Crystal  Symmetry  System  Method  Remark  Result
tetragonal VCo6Ge  P4/mmm, tetragonal  biaxially strained by -1% in the (001) plane  PBEsol+DMFT  -  largest persistent d-electron local moment in the paramagnet 0.764 Bohr magnetons; largest instantaneous d-electron local moment 1.846 Bohr magnetons; ratio of the quasiparticle effective mass to the band mass 1.736
orthorhombic Cr2NiB2  Immm, orthorhombic  -  PBEsol+DMFT  -  largest persistent d-electron local moment in the paramagnet 0.175 Bohr magnetons; largest instantaneous d-electron local moment 1.933 Bohr magnetons; ratio of the quasiparticle effective mass to the band mass 1.279
rhombohedral ZrTa3CrN5  R3m, rhombohedral  -  PBEsol+DMFT  -  largest persistent d-electron local moment in the paramagnet 2.415 Bohr magnetons; largest instantaneous d-electron local moment 2.778 Bohr magnetons
Hf3Zr3CoSb2  P-62m  -  PBEsol+DMFT  -  largest persistent d-electron local moment in the paramagnet 0.106 Bohr magnetons; largest instantaneous d-electron local moment 1.446 Bohr magnetons; ratio of the quasiparticle effective mass to the band mass 1.050
hexagonal CaNiSi2  P6_3/mmc, hexagonal  -  PBEsol+DMFT  -  largest persistent d-electron local moment in the paramagnet 0.018 Bohr magnetons; largest instantaneous d-electron local moment 0.934 Bohr magnetons; ratio of the quasiparticle effective mass to the band mass 1.041
tetragonal Fe5CoPd2Ni2  P4/mmm, tetragonal  biaxially strained by -1% in the (001) plane  PBEsol+DMFT  -  largest persistent d-electron local moment in the paramagnet 2.576 Bohr magnetons; largest instantaneous d-electron local moment 2.783 Bohr magnetons
orthorhombic manganese metatitanate  Pnma, orthorhombic  -  PBEsol+DMFT  not the ground state  largest persistent d-electron local moment in the paramagnet 4.833 Bohr magnetons; largest instantaneous d-electron local moment 4.850 Bohr magnetons
LiPd2  Fd-3m  -  PBEsol+DMFT  -  largest persistent d-electron local moment in the paramagnet 0.048 Bohr magnetons; largest instantaneous d-electron local moment 0.662 Bohr magnetons; ratio of the quasiparticle effective mass to the band mass 1.094
tetragonal Fe6TlSn  P4/mmm, tetragonal  -  PBEsol+DMFT  -  largest persistent d-electron local moment in the paramagnet 2.475 Bohr magnetons; largest instantaneous d-electron local moment 2.701 Bohr magnetons
rhombohedral Sr2La2CuW2O12  R-3m, rhombohedral  -  PBEsol+DMFT  -  largest persistent d-electron local moment in the paramagnet 0.891 Bohr magnetons; largest instantaneous d-electron local moment 0.961 Bohr magnetons
orthorhombic TiBr2Cl  Amm2, orthorhombic  -  PBEsol+DMFT  -  largest persistent d-electron local moment in the paramagnet 0.536 Bohr magnetons; largest instantaneous d-electron local moment 1.438 Bohr magnetons; ratio of the quasiparticle effective mass to the band mass 1.652
trigonal LiRhSe2  P-3m1, trigonal  -  PBEsol+DMFT  -  largest persistent d-electron local moment in the paramagnet 0.035 Bohr magnetons; largest instantaneous d-electron local moment 1.165 Bohr magnetons
Co5Pd2Ni  R3m  -  PBEsol+DMFT  -  largest persistent d-electron local moment in the paramagnet 1.188 Bohr magnetons; largest instantaneous d-electron local moment 1.758 Bohr magnetons; ratio of the quasiparticle effective mass to the band mass 2.688
tetragonal Al2Co5Ni  I4/mmm, tetragonal  -  PBEsol+DMFT  -  largest persistent d-electron local moment in the paramagnet 0.619 Bohr magnetons; largest instantaneous d-electron local moment 1.518 Bohr magnetons; ratio of the quasiparticle effective mass to the band mass 1.986
tetragonal FeRu4In5  P4/mmm, tetragonal  -  PBEsol+DMFT  -  largest persistent d-electron local moment in the paramagnet 2.098 Bohr magnetons; largest instantaneous d-electron local moment 2.453 Bohr magnetons
orthorhombic YRuIr  Imma, orthorhombic  -  PBEsol+DMFT  -  largest persistent d-electron local moment in the paramagnet 0.186 Bohr magnetons; largest instantaneous d-electron local moment 1.564 Bohr magnetons; ratio of the quasiparticle effective mass to the band mass 1.136